First-principles data

We ran PET-OMat-S+D3(BJ) (machine-learned potential) on a neutral Br vacancy (site 3 of 8) in Ca2HfThBr12 in Pmm2 (32-atom cell, from the pure elements) and found that its defect formation energy is 3.17 eV.
When neutral antisite sulfur on the selenium sublattice (site 3 of 3) in Hf2 S5 Se3 Zr2 in Pm (24-atom cell, chemical potentials of the pure elements) is calculated with revTPSS (remark: doubtful: it includes the strain energy of another functional's geometry), the defect formation energy is -0.33 eV.
When neutral antisite strontium on the antimony sublattice in double perovskite Sr2InSbO6 (40-atom cell, chemical potentials of the pure elements) is calculated with r²SCAN+D3(BJ)-ATM (remark: doubtful: it includes the strain energy of another functional's geometry), the defect formation energy is 5.73 eV.
We ran r2SCAN on neutral antisite zirconium on the aluminum sublattice (14-fold site) in Al8 Fe4 Zr1 in C2/m (26-atom cell, chemical potentials of the pure elements) and found that its defect formation energy is 0.58 eV.
When a neutral As interstitial in La6P3As2Bi in P-1 (36-atom cell, from the pure elements) is calculated with SevenNet-l3i5+D3(BJ) (machine-learned potential), the defect formation energy is 1.17 eV.
When a neutral missing nickel atom (site 8 of 8) in gamma-Ni31Si12 (Si-rich case, periodic cell with 43 atoms) is calculated with r2SCAN, the defect formation energy is 0.30 eV.
We ran r2SCAN on a neutral Mg interstitial in Mg6GaO8 in Fm-3m (30-atom cell, from the pure elements) and found that its defect formation energy is -8.68 eV.
We ran r²SCAN+D3(BJ) on a neutral Ga-on-Al antisite (site 1 of 2) in GaAlSb2 in C222 (24-atom cell, from the pure elements) and found that its defect formation energy is 0.04 eV.